Calculations on Ge₂Mn₃Ru₃ (No. 38) with GGA-PBE yield an E_form of 0.0 eV atom⁻¹.